Simulation summary

Within rev-vdW-DF2, the reaction Si(CH3)3(OCH(CH2N(CH3)2)(CH3))* → Si(CH3)2(OCH(CH2N(CH3)2)(CH3))* + CH3* on Cu(111) is found to have a Si-C bond length in the transition state (breaking bond) of 2.27 Å, a ν_imag of the transition state (magnitude, slab frozen) of 195 cm⁻¹, a net QTAIM charge on the adsorbate in the transition state of -0.09 e and a change in forward activation energy on including zero-point energy of -0.03 eV.